Computed values

Task: estimate the PET-MAD-S 1.6+D3(BJ) (machine-learned potential) result for wurtzite HgTe [P63mc] (-1.5% biaxial strain in the (11-20) plane).
Answer: softest optical mode frequency at q = 0 (negative if unstable) 16.95 cm^-1

Q: What does GFN1-xTB (tight binding) give for Si5Ge3 [P-43m] (-0.75% uniaxial strain along [110])?
A: The softest optical mode frequency at q = 0 (negative if unstable) is 79.22 cm^-1.

Q: What does DFT (PBEsol) give for CdZnSSe [Pmc2₁] (under uniaxial strain of +2.4% in the [010] direction)?
A: The softest optical mode frequency at q = 0 (negative if unstable) is 35.79 cm^-1.

Q: What does MACE-MPA-0+D3(BJ) (machine-learned potential) give for Sn₃GeSe₈ [P2/m]?
A: The softest optical mode frequency at q = 0 (negative if unstable) is 20.43 cm^-1.

Task: estimate the MEAM (force field) result for rock-salt TiC [Fm-3m] (+0.75% biaxial strain in the (001) plane).
Answer: softest optical mode frequency at q = 0 (negative if unstable) 686.9 cm^-1

Task: estimate the PET-OMAD-S (machine-learned potential) result for TaNbS₅ [Pm].
Answer: softest optical mode frequency at q = 0 (negative if unstable) -85.76 cm^-1

Task: estimate the DFT (PBE) result for BaSrHfTiO₆ [Pmm2].
Answer: softest optical mode frequency at q = 0 (negative if unstable) 70.50 cm^-1, average high-frequency dielectric constant 5.016 and polarization-averaged long-wavelength refractive index 2.240

Q: What does Tersoff (force field) give for Si₃Ge₅ [Pmm2] (-0.75% biaxial strain parallel to (100))?
A: The softest optical mode frequency at q = 0 (negative if unstable) is 116.0 cm^-1.

Task: estimate the GFN1-xTB (tight binding) result for SnGe10Si [Pm].
Answer: softest optical mode frequency at q = 0 (negative if unstable) 37.82 cm^-1

Task: estimate the DFT (PBEsol) result for NaLiCu₂Se₂ [P4mm] (under uniaxial strain of +3% in the [001] direction).
Answer: softest optical mode frequency at q = 0 (negative if unstable) 66.35 cm^-1

Task: estimate the r2SCAN meta-GGA result for AlZrCN [P4/mmm] (+1.5% biaxial strain parallel to (001)).
Answer: softest optical mode frequency at q = 0 (negative if unstable) -37.03 cm^-1

Task: estimate the PBE+D3(BJ) result for LiPO₂ [P3m1].
Answer: softest optical mode frequency at q = 0 (negative if unstable) -309.6 cm^-1